DFT results

PBEsol on r2SCAN geometries run on Ge on Ru's site in amorphous Ru50Zr50, mean over sites (remark: not checked against measurements; a learned potential made the glass; sites were chosen for an easy hop of the host's atom) finished: binding energy to a neighbouring Ru vacancy (positive if they attract) = 0.07 eV, barrier to hop into a neighbouring Ru vacancy = 1.17 eV